Computed values

The reaction Zn-O-H* + Sn(NMe2)4 → Zn-O-Sn(NMe2)3* + HNMe2 (next cycle's ligand exchange; following O-H* + ZnMe2 → O-ZnMe* + CH4 and then O-ZnMe* + H2O → O-Zn(OH)* + CH4; the grafted Zn is bonded to one O and one OH of the surface) on α-cristobalite SiO2(101) with a single-silanol density of 4.9 nm⁻² (1.63 nm² surface cell) was studied in r2SCAN+rVV10, where its saddle-point distance R(H···N) of the bond formed in the reaction equals 1.35 angstrom, its saddle-point distance R(Sn···O) of the bond formed in the reaction equals 2.17 angstrom, its saddle-point distance R(O···H) of the bond broken in the reaction equals 1.18 angstrom, its saddle-point distance R(Sn···N) of the bond broken in the reaction equals 2.19 angstrom and its lower bound on the magnitude of the unstable-mode frequency at the transition state equals 988 cm^-1.